First-principles data

When the Sb(0001)/1L PdSe$_2$ contact is calculated with r2SCAN+rVV10, the unrelaxed work of separation is 0.308 J/m², the spacing is 2.98 Å, the work function of the contact is 4.42 eV and the change of vacuum level on adding the sheet is 0.151 eV.
We ran r2SCAN+rVV10 on the NiAl(110)/1L SnSe contact and found that its unrelaxed work of separation is 1.09 J/m², its spacing is 2.52 Å, its work function of the contact is 4.89 eV and its change of vacuum level on adding the sheet is -0.543 eV.
We ran r2SCAN+rVV10 on the W(111)/1L HfS$_2$ contact (remark: the sheet didn't stay whole) and found that its unrelaxed work of separation is 2.19 J/m², its spacing is 1.72 Å, its work function of the contact is 4.21 eV and its change of vacuum level on adding the sheet is 0.814 eV.
We ran r2SCAN+rVV10 on the Tl(0001)/1L MoSSe (Se side down) contact and found that its unrelaxed work of separation is 0.462 J/m², its spacing is 3.19 Å, its work function of the contact is 3.56 eV and its change of vacuum level on adding the sheet is 1.27 eV.
We ran r2SCAN+rVV10 on the PtTe$_2$/1L antimonene contact and found that its unrelaxed work of separation is 0.334 J/m², its spacing is 3.04 Å, its work function of the contact is 4.43 eV and its change of vacuum level on adding the sheet is -0.0941 eV.
When the Sb(0001)/1L MoSe$_2$ contact is calculated with r2SCAN+rVV10, the unrelaxed work of separation is 0.266 J/m², the spacing is 3.47 Å, the work function of the contact is 4.23 eV and the change of vacuum level on adding the sheet is -0.0182 eV.
When the HfTe$_2$/1L MoTe$_2$ contact is calculated with r2SCAN+rVV10, the unrelaxed work of separation is 0.264 J/m², the spacing is 3.76 Å, the work function of the contact is 4.88 eV and the change of vacuum level on adding the sheet is -0.0978 eV.
When the RhTe$_2$/1L antimonene contact is calculated with r2SCAN+rVV10, the unrelaxed work of separation is 0.414 J/m², the spacing is 3.05 Å, the work function of the contact is 5.22 eV and the change of vacuum level on adding the sheet is -0.884 eV.